| crystal | space group | method | V/N [Å³/atom] |
|---|---|---|---|
| Sr2SiO4 | P21/m, No. 11 | MACE-MPA-0 (machine-learned potential) | 15.5 |
| Zn2BeSeTe2 | P3m1, No. 156 | DFT (r2SCAN) | 24.6 |